First-principles data

Formula	Space group	Method	Average ε∞	Polarization-averaged long-wavelength refractive index
MgGeZn2O4	P3m1	DFT (PBE)	5.290	2.300